Relaxed structures from a DFT study of Sn on Cd's site at the Te core of the 30° Shockley partial in CdTe (F-43m)

They can include metastable forms and reference structures, such as a clean host or a free molecule. Learned potentials proposed many of the starting structures, and made any amorphous part.

The defect in the dipole's cell (Cd287SnTe288, charge -2), relaxed in r2SCAN:
576
Lattice="24.8616 -22.7179 1.0841 23.4425 22.7179 -1.3517 0 0 18.5481" pbc="T T T"
Te 14.414 10.818 -0.663
Cd 33.182 11.873 -0.671
Te 30.524 10.886 -0.555
Te 17.13 14.616 -0.552
Te 19.831 7.049 -0.482
Te 27.895 7.084 -0.454
Cd 30.55 8.06 -0.531
Te 22.489 10.84 -0.488
Cd 17.098 11.758 -0.549
Cd 25.163 11.797 -0.491
Te 25.18 14.635 -0.469
Cd 19.82 15.551 -0.476
Cd 27.855 15.607 -0.512
Cd 27.971 4.251 -0.354
Cd 22.504 7.996 -0.444
Te 19.884 18.401 -0.397
Te 27.899 18.439 -0.428
Cd 22.575 19.366 -0.38
Te 30.882 -0.515 -0.122
Cd 25.525 0.461 -0.125
Cd 33.498 0.506 -0.118
Cd 17.437 0.364 -0.042
Te 20.357 -4.256 0.143
Te 28.423 -4.27 0.072
Cd 31.105 -3.356 0.112
Cd 23.017 -3.317 0.071
Te 36.622 -4.224 0.211
Te 17.766 -8.04 0.35
Cd 36.603 -7.106 0.327
Cd 15.052 -3.267 0.359
Cd 12.414 -7.068 0.614
Cd 39.332 -3.396 0.604
Te 9.739 -8.03 0.726
Te 12.397 -4.273 0.701
Cd 7.137 -3.294 0.85
Te 47.586 -0.506 0.841
Te 39.59 -0.515 0.892
Cd 44.937 0.459 0.902
Te 7.238 -0.466 0.974
Cd 4.604 0.487 1.076
Te 4.83 3.322 1.311
Cd 7.553 4.225 1.27
Cd 39.949 4.375 1.314
Te 7.663 7.083 1.402
Te 39.927 7.179 1.4
Cd 10.382 7.965 1.532
Cd 37.233 0.752 1.559
Te 37.25 3.511 1.632
Cd 34.54 8.132 1.621
Te 34.533 10.942 1.638
Cd 13.073 11.776 1.648
Te 15.801 7.033 1.746
Te 31.904 7.114 1.784
Cd 18.471 7.986 1.829
Te 18.461 10.837 1.776
Te 26.514 10.863 1.827
Cd 21.141 11.777 1.829
Cd 29.181 11.833 1.769
Te 21.165 14.623 1.843
Te 29.189 14.662 1.8
Te 13.44 3.072 1.874
Cd 16.001 4.178 1.926
Cd 31.945 4.291 1.869
Te 23.873 7.074 1.881
Cd 26.54 8.027 1.863
Cd 23.846 15.579 1.853
Te 23.901 18.42 1.933
Cd 26.584 19.396 1.899
Te 21.291 3.297 1.96
Te 29.319 3.288 1.972
Cd 23.954 4.235 1.981
Te 26.878 -0.496 2.202
Te 34.875 -0.513 2.213
Cd 13.809 0.244 2.176
Cd 21.512 0.469 2.195
Cd 29.53 0.46 2.181
Te 18.874 -0.494 2.274
Cd 24.384 -18.451 2.427
Te 24.38 -4.261 2.393
Te 32.494 -4.276 2.445
Cd 27.051 -3.33 2.379
Te 21.703 -19.428 2.503
Te 24.469 -15.614 2.514
Cd 27.156 -14.665 2.48
Te 27.174 -11.822 2.513
Cd 29.863 -10.892 2.527
Te 21.781 -8.032 2.546
Te 29.849 -8.045 2.492
Cd 24.453 -7.095 2.484
Cd 35.189 -3.383 2.495
Cd 19.01 -3.316 2.47
Cd 19.172 -14.621 2.612
Te 35.249 -11.885 2.616
Cd 21.821 -10.86 2.561
Cd 32.54 -7.135 2.551
Te 16.374 -4.298 2.648
Te 19.145 -11.803 2.663
Te 37.949 -8.071 2.66
Cd 16.421 -7.106 2.679
Cd 13.772 -10.849 2.844
Cd 40.647 -7.168 2.85
Te 13.751 -8.039 2.914
Te 40.702 -4.303 2.921
Cd 43.411 -3.377 3.008
Cd 8.419 -7.077 3.057
Te 8.457 -4.26 3.145
Cd 11.139 -3.268 3.06
Te 43.589 -0.525 3.21
Cd 8.633 0.534 3.244
Cd 40.974 0.505 3.217
Te 11.248 -0.469 3.333
Te 3.263 -0.481 3.384
Cd 0.615 0.474 3.435
Te 41.177 3.312 3.616
Te 9.009 3.352 3.569
Cd 38.587 8.118 3.732
Cd 11.813 4.14 3.903
Te 11.722 7.013 3.87
Te 35.902 7.214 3.931
Cd 35.855 4.416 3.961
Te 14.416 10.812 3.977
Cd 33.183 11.869 3.968
Cd 14.413 7.94 4.051
Cd 30.551 8.058 4.106
Te 30.524 10.885 4.082
Cd 17.098 11.754 4.092
Cd 25.17 11.806 4.148
Te 17.13 14.612 4.088
Cd 27.86 15.616 4.125
Te 33.288 3.314 4.196
Te 19.845 7.072 4.163
Te 27.896 7.084 4.183
Cd 22.517 8.012 4.197
Te 22.495 10.853 4.152
Te 25.185 14.643 4.169
Cd 19.819 15.549 4.163
Te 19.883 18.399 4.241
Te 27.91 18.448 4.204
Te 17.346 3.27 4.282
Te 25.32 3.294 4.314
Cd 19.993 4.232 4.311
Cd 27.972 4.252 4.283
Cd 22.575 19.365 4.258
Te 22.878 -0.485 4.52
Te 30.879 -0.514 4.515
Cd 25.529 0.465 4.509
Cd 33.495 0.505 4.519
Cd 17.587 0.453 4.627
Te 25.694 -19.41 4.741
Cd 28.385 -18.448 4.72
Te 28.419 -4.269 4.707
Cd 31.101 -3.354 4.747
Cd 23.026 -3.315 4.708
Te 14.969 -0.548 4.677
Cd 20.416 -18.439 4.828
Te 28.493 -15.605 4.793
Cd 23.147 -14.652 4.836
Cd 31.2 -14.688 4.81
Te 31.215 -11.834 4.843
Cd 25.83 -10.876 4.829
Te 25.803 -8.038 4.805
Cd 28.484 -7.112 4.802
Te 20.37 -4.265 4.787
Te 36.62 -4.228 4.846
Te 20.467 -15.61 4.923
Te 23.149 -11.818 4.877
Cd 33.917 -10.931 4.935
Te 33.916 -8.063 4.875
Cd 20.432 -7.089 4.869
Cd 17.801 -10.865 4.991
Te 17.77 -8.049 4.993
Cd 36.601 -7.109 4.962
Cd 15.053 -3.337 4.99
Te 15.12 -11.787 5.151
Cd 39.329 -3.398 5.239
Cd 12.421 -7.094 5.256
Te 9.74 -8.035 5.368
Te 12.403 -4.291 5.368
Cd 7.15 -3.281 5.466
Te 39.587 -0.517 5.527
Te 47.579 -0.507 5.476
Cd 44.931 0.46 5.538
Te 7.269 -0.447 5.559
Cd 4.626 0.499 5.694
Cd 12.474 0.292 5.856
Te 4.906 3.331 5.921
Cd 7.648 4.233 5.904
Cd 39.944 4.377 5.947
Te 7.67 7.088 6.048
Te 39.925 7.181 6.038
Cd 37.231 0.753 6.194
Cd 10.395 7.938 6.206
Te 13.058 3.142 6.262
Te 37.247 3.512 6.267
Cd 34.54 8.129 6.26
Te 34.535 10.939 6.277
Cd 13.069 11.778 6.281
Te 15.749 6.955 6.383
Te 31.904 7.114 6.422
Te 18.442 10.799 6.414
Cd 29.182 11.83 6.407
Te 29.183 14.658 6.437
Cd 15.76 4.06 6.498
Cd 31.945 4.29 6.508
Te 23.88 7.077 6.521
Cd 18.419 7.937 6.467
Cd 26.546 8.029 6.502
Te 26.514 10.863 6.466
Cd 21.12 11.758 6.467
Te 21.158 14.608 6.481
Cd 23.839 15.572 6.49
Cd 26.587 19.397 6.53
Te 21.333 3.289 6.645
Te 29.318 3.289 6.611
Cd 23.987 4.242 6.64
Te 23.903 18.415 6.567
Te 26.876 -0.494 6.84
Te 34.875 -0.513 6.849
Cd 21.553 0.457 6.843
Cd 29.528 0.461 6.82
Te 18.92 -0.495 6.946
Te 24.381 -4.258 7.034
Cd 27.052 -3.328 7.017
Te 21.701 -19.427 7.138
Cd 24.381 -18.448 7.061
Te 24.467 -15.611 7.146
Cd 27.155 -14.659 7.108
Te 27.172 -11.817 7.145
Te 29.849 -8.044 7.123
Cd 24.452 -7.092 7.121
Te 32.494 -4.275 7.077
Cd 35.189 -3.383 7.131
Cd 19.008 -3.321 7.101
Cd 19.17 -14.619 7.25
Cd 21.818 -10.856 7.199
Cd 29.863 -10.892 7.153
Te 21.779 -8.029 7.189
Cd 32.539 -7.134 7.178
Te 35.253 -11.903 7.26
Te 19.143 -11.801 7.305
Te 37.948 -8.07 7.296
Cd 16.429 -7.103 7.32
Te 16.378 -4.3 7.306
Cd 13.774 -10.851 7.485
Cd 40.645 -7.168 7.486
Te 13.758 -8.042 7.561
Te 40.699 -4.303 7.557
Cd 43.408 -3.379 7.643
Cd 8.41 -7.078 7.694
Cd 11.088 -3.225 7.682
Te 8.428 -4.263 7.779
Te 43.583 -0.527 7.844
Cd 8.646 0.423 7.886
Cd 40.968 0.503 7.852
Te 3.272 -0.477 7.997
Cd 0.621 0.476 8.06
Te 11.228 -0.497 8.192
Te 41.168 3.311 8.25
Te 8.932 3.28 8.255
Cd 38.588 8.12 8.372
Te 11.712 6.937 8.535
Cd 11.702 4.022 8.57
Cd 35.859 4.417 8.601
Te 35.903 7.215 8.57
Te 14.406 10.801 8.608
Cd 33.184 11.869 8.604
Cd 14.383 7.928 8.674
Cd 30.552 8.059 8.745
Te 30.525 10.885 8.721
Cd 17.09 11.744 8.723
Te 17.126 14.604 8.722
Te 17.213 3.22 8.849
Te 33.291 3.315 8.833
Te 19.821 7.047 8.793
Te 27.898 7.084 8.823
Cd 22.496 7.992 8.83
Te 22.484 10.837 8.787
Cd 25.158 11.795 8.784
Te 25.177 14.634 8.806
Cd 19.814 15.545 8.797
Cd 27.852 15.608 8.761
Te 27.898 18.44 8.841
Cd 19.864 4.198 8.909
Cd 27.982 4.253 8.929
Te 19.879 18.396 8.875
Cd 22.57 19.363 8.888
Te 14.866 -0.558 9.009
Te 25.332 3.29 8.97
Te 22.888 -0.489 9.181
Te 30.882 -0.514 9.151
Cd 25.538 0.46 9.157
Cd 33.498 0.507 9.156
Cd 28.413 -18.45 9.314
Te 28.422 -4.268 9.342
Cd 17.453 0.366 9.253
Te 25.712 -19.407 9.361
Te 28.485 -15.605 9.42
Cd 31.184 -14.675 9.437
Te 25.806 -8.035 9.439
Cd 28.487 -7.111 9.434
Te 20.366 -4.259 9.431
Cd 31.105 -3.354 9.382
Cd 23.025 -3.32 9.353
Cd 20.404 -18.439 9.456
Cd 23.145 -14.649 9.467
Te 23.15 -11.817 9.511
Te 31.211 -11.824 9.474
Cd 25.829 -10.873 9.462
Te 33.914 -8.05 9.506
Cd 20.432 -7.083 9.514
Te 36.621 -4.225 9.483
Te 20.466 -15.61 9.558
Cd 17.802 -10.86 9.634
Cd 33.911 -10.913 9.555
Te 17.77 -8.043 9.641
Cd 36.603 -7.106 9.599
Cd 15.046 -3.251 9.645
Te 15.122 -11.785 9.793
Cd 12.421 -7.077 9.895
Cd 39.331 -3.397 9.878
Te 9.743 -8.035 9.999
Te 12.401 -4.281 9.984
Cd 7.135 -3.284 10.112
Te 47.577 -0.509 10.099
Te 7.221 -0.452 10.213
Te 39.591 -0.517 10.168
Cd 44.93 0.458 10.169
Cd 4.585 0.498 10.335
Cd 7.576 4.255 10.536
Te 4.854 3.331 10.559
Cd 39.948 4.375 10.588
Te 7.646 7.106 10.679
Te 39.928 7.179 10.676
Cd 37.235 0.753 10.834
Cd 10.363 7.982 10.797
Te 13.114 3.173 10.942
Te 37.25 3.511 10.907
Cd 34.542 8.134 10.899
Te 34.535 10.945 10.916
Cd 13.072 11.777 10.915
Te 15.765 7.024 11.015
Cd 29.177 11.83 11.042
Cd 15.776 4.16 11.106
Cd 31.953 4.293 11.147
Te 31.907 7.116 11.061
Cd 18.445 7.965 11.102
Cd 26.534 8.023 11.137
Te 18.447 10.82 11.05
Te 26.509 10.859 11.101
Cd 21.127 11.765 11.102
Te 21.156 14.613 11.117
Te 29.184 14.659 11.073
Cd 23.836 15.572 11.126
Te 21.272 3.292 11.246
Te 23.866 7.07 11.155
Te 23.889 18.413 11.203
Cd 26.571 19.39 11.163
Cd 13.604 0.304 11.31
Te 29.328 3.287 11.253
Cd 23.937 4.232 11.263
Te 26.888 -0.499 11.483
Te 34.876 -0.511 11.486
Cd 21.514 0.465 11.476
Cd 29.537 0.459 11.459
Te 18.874 -0.49 11.569
Cd 24.363 -18.444 11.664
Cd 27.149 -14.653 11.735
Te 24.389 -4.265 11.672
Te 32.494 -4.271 11.715
Cd 27.059 -3.333 11.656
Te 21.689 -19.428 11.763
Te 24.463 -15.609 11.777
Te 27.171 -11.813 11.779
Cd 21.824 -10.862 11.838
Cd 29.859 -10.883 11.785
Te 21.787 -8.035 11.825
Te 29.848 -8.036 11.759
Cd 24.459 -7.098 11.761
Cd 32.539 -7.13 11.814
Cd 35.19 -3.381 11.768
Cd 19.01 -3.313 11.751
Cd 19.174 -14.624 11.888
Te 35.244 -11.872 11.885
Te 19.148 -11.806 11.941
Te 37.949 -8.07 11.932
Te 16.369 -4.28 11.934
Cd 16.42 -7.09 11.96
Cd 13.774 -10.844 12.124
Cd 40.647 -7.169 12.122
Te 13.753 -8.033 12.201
Te 40.702 -4.304 12.194
Cd 8.414 -7.082 12.324
Cd 43.412 -3.378 12.281
Cd 11.122 -3.272 12.328
Te 8.443 -4.264 12.409
Te 43.593 -0.526 12.484
Cd 8.562 0.532 12.509
Cd 40.978 0.504 12.491
Te 3.241 -0.487 12.635
Te 11.176 -0.465 12.626
Cd 0.594 0.469 12.697
Te 8.909 3.347 12.874
Te 41.179 3.311 12.889
Cd 38.59 8.118 13.008
Cd 11.668 4.194 13.15
Te 11.696 7.053 13.145
Cd 35.861 4.417 13.239
Te 35.905 7.215 13.207
Cd 33.183 11.879 13.242
Cd 14.4 7.95 13.324
Te 14.41 10.819 13.251
Te 19.823 7.057 13.434
Cd 30.55 8.061 13.38
Te 22.483 10.839 13.424
Te 30.526 10.888 13.356
Cd 17.096 11.753 13.365
Cd 25.158 11.794 13.421
Te 17.129 14.611 13.361
Te 25.173 14.632 13.442
Cd 19.818 15.548 13.437
Cd 27.848 15.602 13.398
Te 17.198 3.28 13.478
Te 33.294 3.314 13.473
Cd 19.875 4.211 13.548
Te 27.895 7.084 13.456
Cd 22.499 7.996 13.47
Te 19.882 18.398 13.515
Te 27.883 18.434 13.475
Cd 22.573 19.364 13.532
Te 25.319 3.29 13.585
Cd 27.97 4.251 13.558
Te 14.889 -0.484 13.832
Te 22.88 -0.489 13.798
Te 30.885 -0.514 13.793
Cd 25.53 0.461 13.786
Cd 33.501 0.506 13.796
Cd 28.315 -18.43 13.915
Cd 17.523 0.47 13.887
Te 25.643 -19.412 13.984
Te 28.424 -4.271 13.984
Cd 31.106 -3.356 14.023
Cd 23.03 -3.319 13.984
Cd 20.419 -18.442 14.099
Te 28.473 -15.593 14.052
Cd 23.15 -14.656 14.108
Cd 31.171 -14.652 14.072
Te 31.205 -11.806 14.11
Cd 25.834 -10.879 14.105
Te 25.809 -8.041 14.082
Te 33.914 -8.043 14.144
Cd 20.436 -7.091 14.146
Cd 28.489 -7.114 14.078
Te 20.374 -4.267 14.062
Te 36.623 -4.223 14.119
Te 20.47 -15.613 14.197
Te 23.154 -11.822 14.152
Cd 33.908 -10.906 14.195
Cd 36.604 -7.104 14.234
Cd 15.018 -3.269 14.245
Cd 17.804 -10.863 14.267
Te 17.773 -8.047 14.266
Te 15.123 -11.787 14.428
Cd 12.417 -7.068 14.534
Cd 39.333 -3.395 14.513
Te 9.739 -8.024 14.641
Te 12.386 -4.261 14.651
Cd 7.122 -3.313 14.733
Te 7.205 -0.482 14.806
Te 39.593 -0.515 14.803
Te 47.583 -0.508 14.754
Cd 44.935 0.458 14.814
Cd 4.576 0.486 14.96
Cd 12.457 0.325 15.13
Cd 7.406 4.285 15.081
Te 4.731 3.324 15.15
Cd 39.953 4.374 15.225
Te 7.63 7.119 15.309
Te 39.93 7.179 15.313
Cd 37.237 0.754 15.472
Te 12.993 3.216 15.499
Te 37.254 3.512 15.544
Cd 10.349 7.991 15.451
Cd 34.54 8.133 15.533
Te 34.535 10.944 15.55
Cd 13.068 11.784 15.557
Te 15.75 6.971 15.652
Te 31.904 7.115 15.695
Cd 18.426 7.943 15.744
Te 18.442 10.803 15.689
Te 26.513 10.861 15.737
Cd 21.121 11.758 15.741
Cd 29.181 11.833 15.679
Te 29.186 14.661 15.71
Cd 15.742 4.086 15.786
Cd 31.945 4.292 15.781
Te 23.874 7.073 15.791
Cd 26.541 8.026 15.773
Te 21.157 14.608 15.755
Cd 23.838 15.571 15.765
Te 23.898 18.414 15.844
Cd 26.583 19.392 15.81
Te 21.295 3.29 15.866
Te 29.319 3.288 15.883
Cd 23.956 4.236 15.892
Te 26.878 -0.497 16.116
Te 34.88 -0.512 16.125
Cd 21.526 0.461 16.103
Cd 29.529 0.46 16.095
Te 18.887 -0.487 16.188
Cd 24.379 -18.45 16.335
Te 24.384 -4.262 16.31
Cd 27.055 -3.331 16.293
Te 21.699 -19.429 16.412
Te 24.467 -15.614 16.422
Cd 27.153 -14.664 16.385
Te 27.175 -11.822 16.423
Cd 29.862 -10.889 16.436
Te 29.85 -8.042 16.403
Cd 24.457 -7.096 16.398
Te 32.496 -4.273 16.355
Cd 35.192 -3.382 16.406
Cd 18.995 -3.314 16.363
Cd 19.176 -14.623 16.525
Te 35.239 -11.861 16.528
Cd 21.825 -10.861 16.475
Te 21.784 -8.034 16.464
Cd 32.541 -7.132 16.456
Te 16.36 -4.281 16.545
Te 19.148 -11.804 16.577
Te 37.948 -8.064 16.57
Cd 16.422 -7.086 16.58
Cd 13.773 -10.844 16.756
Te 13.755 -8.034 16.83
Cd 40.646 -7.164 16.76
Te 40.701 -4.3 16.831
Cd 43.411 -3.377 16.919
Cd 8.412 -7.065 16.968
Cd 11.081 -3.174 16.971
Te 8.428 -4.248 17.052
Te 43.59 -0.525 17.123
Cd 8.564 0.388 17.129
Cd 40.975 0.504 17.129
Te 3.272 -0.484 17.291
Cd 0.622 0.471 17.344
Te 8.606 3.242 17.387
Te 11.187 -0.432 17.462
Te 41.179 3.311 17.529
Cd 38.589 8.119 17.643
Te 11.721 7.013 17.76
Te 35.903 7.215 17.842
Cd 35.858 4.417 17.874
Sn 11.559 3.942 18.015
Cd 14.42 7.949 17.956
Te 17.239 3.225 18.103
Te 33.29 3.315 18.107
Te 25.319 3.291 18.222
Cd 19.888 4.198 18.161
Te 14.85 -0.571 18.296
Te 22.872 -0.485 18.439
Te 25.686 -19.412 18.647
Cd 28.382 -18.452 18.62
Cd 20.418 -18.442 18.741
Te 28.481 -15.608 18.703
Cd 23.151 -14.656 18.749
Cd 31.177 -14.674 18.73
Cd 25.834 -10.879 18.743
Te 25.808 -8.041 18.718
Cd 28.488 -7.113 18.716
Te 20.471 -15.613 18.835
Te 23.154 -11.822 18.789
Te 31.209 -11.823 18.758
Cd 33.907 -10.908 18.845
Te 33.914 -8.046 18.787
Cd 20.429 -7.081 18.781
Cd 17.802 -10.857 18.9
Te 15.122 -11.785 19.061
